Crystal & Space group & Method & Calculated band-gap energy [eV] & expt. \\
\hline
δ-Y2S3 & P21/m & DD-r2SCANH with spin-orbit coupling & 2.84 & band gap 2.58 eV (monoclinic) \\
NaTaO2 & P-6m2 & HSE06 hybrid DFT & 2.23 & - \\
Na2 Se3 Sn1 & Cmc2$_1$, orthorhombic & DD-RSH-CAM with spin-orbit coupling & 3.15 & - \\
Hg1 Rb2 Te2 & Ibam, orthorhombic & evGW0 & 2.78 & - \\
Na1 Sb1 Zn1 & Pnma, orthorhombic & HSE06+D3 & 0.83 & - \\
Li1 O6 Po1 Sb1 & P312, trigonal & HSE06 hybrid DFT & 2.45 & - \\
Br2 Cl2 Cu3 Rb1 & C2, monoclinic & r2SCAN meta-GGA & 2.22 & - \\
C3 Pd1 Sr2 & P4/mmm, tetragonal & r2SCAN meta-GGA & 0.00 & - \\
Ga4 Na1 Y1 & P-6m2, hexagonal & r2SCAN meta-GGA & 0.00 & - \\
Al4 Br4 S1 Te3 & P1, triclinic & HSE06 hybrid DFT & 4.04 & - \\
Cs1 O8 S2 Sc1 & P-3m1, trigonal & HSE06 hybrid DFT & 6.23 & - \\
Ba1 Bi1 Cd1 & P-6m2, hexagonal & r2SCAN+rVV10 & 0.00 & - \\